compound; symmetry; functional; V/N [Å³/atom]
K2HfS2F2; C2/m, no. 12; r2SCAN; 21.3
YNi2SiP; I4mm; r2SCAN; 14.3
SrCdS2; R-3m, no. 166; r2SCAN; 23.6
Li3AgCr2O8; C2/m, no. 12; r2SCAN; 11.6
MgZnGa; Pnma, no. 62; r2SCAN; 17.4
Rb5(NO2)(OH)4; P1, no. 1; HSE06+D3; 16.5
KAlWO5; Cc; r2SCAN; 13.3
Pt2O3F2; C2/m, no. 12; r2SCAN; 11.8